Simulation summary

amorphous InGaZnO4 of low density (5.53 g/cm³), Zn atom (with a share of the trapped electrons; neighbours O at 1.97 and 2.07 Å; H at 1.93 Å; nearest metal In at 2.64 Å; 1.93 Å from the defect) at an O vacancy holding one H (charge -1; as H on metal; the missing O was bonded to 1 Ga and 2 Zn; nearest metals Ga at 1.8 Å, Zn at 2.1 Å, Zn at 2.6 Å, In at 2.9 Å and Ga at 3.1 Å) / r2SCAN (remark: a learned potential made the glass; the structure isn't a minimum in HSE06; it may ionize in a larger cell; metals trap two of the electrons, and in HSE06 such forms are almost never as stable as charge +1; includes a lasting rearrangement of the glass) / Δn_s in the atomic sphere relative to the same atom without the defect 0.08